| compound | symmetry | case | experiment | functional | remark | result |
|---|---|---|---|---|---|---|
| CdHgSe2 | P4/mmm | - | - | vdW-DF-cx | - | density of states within about 0.4 eV of the Fermi energy 0.308 states/eV per atom; highest zone-center phonon frequency of the computed cell 169.5 1/cm |
| tetragonal VPdNi<sub>2</sub>Ge<sub>2</sub> | P4mm | - | - | SevenNet-0 (machine-learned potential) | - | C11 150.4 GPa; C12 134.0 GPa; C13 110.6 GPa; C33 192.1 GPa; C44 -16.60 GPa |
| trigonal TaTiN<sub>2</sub> | P31m | - | - | SevenNet-0 (machine-learned potential) | - | bulk modulus B 259 GPa |
| monoclinic YSc<sub>2</sub>GaN<sub>4</sub> | Pm | - | - | r2SCAN0 | - | calculated bandgap energy 3.78 eV |
| trigonal InAl<sub>2</sub>P<sub>2</sub>As | P3m1 | +1.5% biaxial strain parallel to (10-10) | - | PET-MAD-S 1.6 (machine-learned potential) | - | average κ<sub>L</sub> at room temperature 23.68 W m⁻¹ K⁻¹; κ<sub>L</sub> (⊥ c, 300 K) 29.14 W m⁻¹ K⁻¹; lattice thermal conductivity κ<sub>L</sub> along c at room temperature 12.74 W m⁻¹ K⁻¹; Tr(κ<sub>L</sub>)/3 at room temperature with zero isotopic mass variance 23.70 W m⁻¹ K⁻¹ |
| tetragonal AuIn | I4<sub>1</sub>/amd | - | AuIn (phase not stated): formation enthalpy = -10.8 kcal/mol (298.15 K) | r2SCAN | - | formation energy per atom -0.08 eV per atom |
| tetragonal Mg<sub>2</sub>TiCd | P4/mmm | - | - | WC | not the ground state | magnetic moment per atom 0.24 μB per atom |
| orthorhombic MgSbS | Pmn2<sub>1</sub> | - | - | GAM | - | formation energy per atom -0.25 eV per atom |
| wurtzite indium(III) antimonide | P6<sub>3</sub>mc | +1.8% shear, axes [1-100] and [0001] | - | PET-OMat-S (machine-learned potential) | - | lowest optical-branch frequency at the BZ center (negative for an imaginary mode) 29.30 1/cm |
| tetragonal LaFeGa<sub>5</sub> | P4/mmm | - | - | HSE06 | not the ground state; doubtful; without LO-TO splitting | ω<sub>max</sub>(Γ) 243 1/cm |
| tetragonal MoIrPt<sub>8</sub> | P4/m | - | - | MS-B86bl | - | formation energy per atom -0.16 eV per atom |
| rhombohedral SrIn<sub>2</sub>PbCl<sub>6</sub> | R3 | - | - | PBEsol | - | bulk modulus B 18 GPa |